{"compound": "Ti2IrPdCu2In2", "space_group": "P-4m2", "method": "r2SCAN", "⟨q_Bader⟩(Ti) [e]": 1.44, "⟨q_Bader⟩(Ir) [e]": -1.71, "⟨q_Bader⟩(Pd) [e]": -1.18, "⟨q_Bader⟩(Cu) [e]": -0.33, "⟨q_Bader⟩(In) [e]": 0.33}
{"compound": "GdRu2SiP", "space_group": "I4mm", "method": "r2SCAN", "⟨q_Bader⟩(Gd) [e]": 1.64, "⟨q_Bader⟩(Ru) [e]": -0.68, "⟨q_Bader⟩(Si) [e]": 0.44, "⟨q_Bader⟩(P) [e]": -0.72}
{"compound": "Au2 Ba1 Ge1 S4", "space_group": "I222", "method": "r2SCAN+rVV10", "⟨q_Bader⟩(Ba) [e]": 1.56, "⟨q_Bader⟩(Au) [e]": 0.09, "⟨q_Bader⟩(Ge) [e]": 1.39, "⟨q_Bader⟩(S) [e]": -0.78}
{"compound": "Ba3LaZn4", "space_group": "P4/mmm", "method": "r2SCAN", "⟨q_Bader⟩(Ba) [e]": 1.04, "⟨q_Bader⟩(La) [e]": 1.14, "⟨q_Bader⟩(Zn) [e]": -1.06}
{"compound": "Zr2TiAuN", "space_group": "P4/mmm", "method": "r2SCAN", "⟨q_Bader⟩(Zr) [e]": 1.61, "⟨q_Bader⟩(Ti) [e]": 1.24, "⟨q_Bader⟩(Au) [e]": -2.39, "⟨q_Bader⟩(N) [e]": -2.06}
{"compound": "Cu2 Fe1 Zn8", "space_group": "C2/m", "method": "r2SCAN", "⟨q_Bader⟩(Fe) [e]": 0.07, "⟨q_Bader⟩(Cu) [e]": -0.18, "⟨q_Bader⟩(Zn) [e]": 0.04}
{"compound": "Al1 H6 K1 Mg1", "space_group": "P312", "method": "r2SCAN", "⟨q_Bader⟩(K) [e]": 0.84, "⟨q_Bader⟩(Mg) [e]": 1.68, "⟨q_Bader⟩(Al) [e]": 2.38, "⟨q_Bader⟩(H) [e]": -0.82}
{"compound": "Rh6 Sc1 Ta1", "space_group": "Fm-3m", "method": "r2SCAN", "⟨q_Bader⟩(Sc) [e]": 1.61, "⟨q_Bader⟩(Ta) [e]": 1.53, "⟨q_Bader⟩(Rh) [e]": -0.52}
{"compound": "LiZrCoSn", "space_group": "F-43m", "method": "r2SCAN", "⟨q_Bader⟩(Li) [e]": 0.82, "⟨q_Bader⟩(Zr) [e]": 1.25, "⟨q_Bader⟩(Co) [e]": -1.23, "⟨q_Bader⟩(Sn) [e]": -0.84}
{"compound": "VRh5In4", "space_group": "P4/mmm", "method": "r2SCAN", "⟨q_Bader⟩(V) [e]": 1.22, "⟨q_Bader⟩(Rh) [e]": -0.77, "⟨q_Bader⟩(In) [e]": 0.66}
{"compound": "manganese(II) pyrophosphate", "space_group": "P2_1/c", "method": "r2SCAN+U", "⟨q_Bader⟩(Mn) [e]": 1.62, "⟨q_Bader⟩(P) [e]": 3.90, "⟨q_Bader⟩(O) [e]": -1.58}
{"compound": "MgRhAuZn", "space_group": "Pmmm", "method": "r2SCAN", "⟨q_Bader⟩(Mg) [e]": 1.62, "⟨q_Bader⟩(Rh) [e]": -0.84, "⟨q_Bader⟩(Au) [e]": -1.09, "⟨q_Bader⟩(Zn) [e]": 0.32}
{"compound": "Br2 Ce1 Cl4 U1", "space_group": "Pm", "method": "r2SCAN+U", "⟨q_Bader⟩(Ce) [e]": 2.09, "⟨q_Bader⟩(U) [e]": 2.12, "⟨q_Bader⟩(Br) [e]": -0.67, "⟨q_Bader⟩(Cl) [e]": -0.72}
{"compound": "Ir7 La3 Rh2", "space_group": "R-3m", "method": "r2SCAN", "⟨q_Bader⟩(La) [e]": 1.57, "⟨q_Bader⟩(Rh) [e]": -0.19, "⟨q_Bader⟩(Ir) [e]": -0.62}
{"compound": "Al4 Pd2 Sc5", "space_group": "Pbam", "method": "r2SCAN", "⟨q_Bader⟩(Sc) [e]": 1.44, "⟨q_Bader⟩(Pd) [e]": -2.04, "⟨q_Bader⟩(Al) [e]": -0.78}
{"compound": "Au4 Pd1 Ti1", "space_group": "P2_1/m", "method": "r2SCAN", "⟨q_Bader⟩(Ti) [e]": 1.59, "⟨q_Bader⟩(Pd) [e]": -0.14, "⟨q_Bader⟩(Au) [e]": -0.36}